Computed values

When interstitial Sb in amorphous Ru50Ta50 (initially placed in the largest voids and relaxed, averaged over sites) is calculated with RPBE on r2SCAN geometries (remark: the same calculation in r2SCAN missed its lab check; a learned potential made the glass; single hops understate the barrier to diffusion), the lowest single-hop migration barrier is 1.50 eV.

We ran PBEsol on rescaled r2SCAN geometries on the V_Nb–B complex in Al3 Nb1 (#139) (B coordination: 4 Al + 1 Nb, vacancy E_f included, reference states: α-B (rhombohedral) and pure Nb) (remark: not checked against measurements; a site further from the vacancy may bind it more) and found that its solution energy E_sol excluding zero-point energy is 4.32 eV.

When the ligand transfer F* + Si(CH3)3(NMe2) → NMe2* + SiF(CH3)3, which hands NMe2 to a top Sc atom (originally bonded to 5 F) on ScF3(100) at its fivefold site (1.62 nm² cell) is calculated with ωB97M-V//r2SCAN+rVV10 (remark: not checked against measurements; the product has a lower form), the ΔE_rxn (separated reactants → separated products) is 0.87 eV and the E_des(product) is 1.31 eV.

We ran RPBE//rev-vdW-DF2 on ZrCpCl2 adsorbed on Al-terminated D023-ZrAl3(110) (remark: the same calculation in rev-vdW-DF2 missed its lab check) and found that its formation energy (reference phases: Zr(s), CH4(g), HCl(g), H2(g)) is 1.93 eV.